Simulation summary

PBEsol run on TaCoNi2 (space group Amm2), +3% biaxial strain in the (001) plane finished: reflectance at 589 nm = 62.31 %, real refractive index (193 nm) = 1.126
HSE06 run on rhombohedral AlGa4BN6 (space group R3) finished: computed E_gap = 4.07 eV